Computed values

Cs1 Mo2 O13 P3 (P2/c)
functional: r²SCAN+U
closest P–O contact distance: 1.51 angstrom
closest Mo–O contact distance: 1.68 angstrom
closest Cs–O contact distance: 3.22 angstrom

Al1 Se4 Y6 (Cmcm)
functional: r²SCAN+rVV10
closest Y–Se contact distance: 2.79 angstrom
closest Y–Al contact distance: 3.00 angstrom

Rb2Mo2O7 (P-1)
functional: r2SCAN
closest Mo–O contact distance: 1.73 angstrom
closest Rb–O contact distance: 2.77 angstrom

Al1 Ti1 Zn1 Zr1 (P4mm)
functional: r2SCAN
closest Ti–Zn contact distance: 2.79 angstrom
closest Ti–Al contact distance: 2.84 angstrom
closest Zr–Zn contact distance: 2.93 angstrom

La3 Ru2 Zn1 (P4/mmm)
functional: r2SCAN
closest La–Ru contact distance: 3.03 angstrom
closest La–Zn contact distance: 3.28 angstrom

SrLaGa4 (Immm)
functional: r2SCAN
minimum Ga–Ga interatomic distance: 2.48 angstrom
closest Sr–Ga contact distance: 3.33 angstrom
closest La–Ga contact distance: 3.34 angstrom

MgPtAu2 (I-4m2)
functional: r2SCAN
closest Mg–Au contact distance: 2.86 angstrom
closest Pt–Au contact distance: 2.86 angstrom

Ag1 F6 In1 K1 (C2)
functional: r2SCAN
closest In–F contact distance: 2.03 angstrom
closest Ag–F contact distance: 2.12 angstrom
closest K–F contact distance: 2.62 angstrom

Cs1 Dy1 O8 Se2 (P-3)
functional: r2SCAN
closest Se–O contact distance: 1.62 angstrom
closest Dy–O contact distance: 2.24 angstrom
closest Cs–O contact distance: 3.28 angstrom

ZrSnSb (P4/nmm)
functional: r2SCAN
minimum Sn–Sn interatomic distance: 2.85 angstrom
closest Zr–Sb contact distance: 3.03 angstrom

Rb2TiTeSe2 (Cmcm)
functional: r²SCAN+rVV10
closest Ti–Se contact distance: 2.52 angstrom
closest Ti–Te contact distance: 2.59 angstrom
closest Rb–Se contact distance: 3.43 angstrom

Ni2CuAl (Cmmm)
functional: r2SCAN
closest Ni–Al contact distance: 2.47 angstrom
closest Ni–Cu contact distance: 2.47 angstrom

Mg3Zn5Ga2 (C2/c)
functional: r2SCAN
closest Zn–Ga contact distance: 2.54 angstrom
minimum Zn–Zn interatomic distance: 2.60 angstrom
closest Mg–Zn contact distance: 2.79 angstrom

La5Pd2Pt5 (C2/m)
functional: r2SCAN
closest Pd–Pt contact distance: 2.70 angstrom
minimum Pt–Pt interatomic distance: 2.74 angstrom
closest La–Pt contact distance: 2.98 angstrom
closest La–Pd contact distance: 3.06 angstrom

Al1 Ge1 Zr4 (I422)
functional: r2SCAN
closest Al–Ge contact distance: 2.70 angstrom
closest Zr–Al contact distance: 2.89 angstrom

AuSnSbTe3 (P21/m)
functional: r²SCAN+rVV10
closest Au–Te contact distance: 2.76 angstrom
closest Sb–Te contact distance: 2.90 angstrom
closest Au–Sn contact distance: 3.07 angstrom